| formula | case | theory | remark | adsorption energy of the intact molecule, negative when bound [eV] |
|---|---|---|---|---|
| bare noncrystalline Al2O3 | tetrakis(ethylmethylamido)hafnium adsorbed, 1.11 nm² cell | ωB97M-V//r²SCAN+rVV10 | not checked against measurements; crowded by its periodic images; includes a rearrangement of the surface; one patch of a glass that a learned potential made | -4.84 |
| amorphous HfO2 film surface with an areal OH density of 6.7/nm² | MoO2Br2 adsorbed, 1.19 nm² cell | optB88-vdW//r²SCAN+rVV10 | not checked against measurements; one patch of a glass that a learned potential made | -1.77 |
| bare TiN(100) surface | tricarbonyl(2,3-dimethylbutadiene)ruthenium adsorbed on a full inhibitor layer of 3-hexyne (bound by hexyne → C6H9* + ½ H2; 2.8 per nm²), 1.78 nm² cell | r²SCAN+rVV10 | not checked against measurements; its electronic state is in doubt | -0.66 |
| a-Si3N4 with an areal density of 4.3 per nm² for NH2 and 4.3 per nm² for NH | chlorotrimethylsilane adsorbed, 1.16 nm² cell | HSE06-D3(BJ)//r²SCAN+rVV10 | not checked against measurements; one patch of a glass that a learned potential made; the slab has a lower form | -0.66 |